Simulation summary

Task: estimate the r²SCAN result for ScHfCN (space group #123).
Answer: theoretical density 8.65 g/cm3, energy relative to competing phases 42 meV/atom, cohesive energy (E_coh) 7.31 eV/atom and electronic DOS g(EF) 0.06 per eV per atom

Task: estimate the r²SCAN result for CeOs2B2 (space group #70).
Answer: theoretical density 12.07 g/cm3, energy relative to competing phases -59 meV/atom, cohesive energy (E_coh) 7.05 eV/atom and electronic DOS g(EF) 0.89 per eV per atom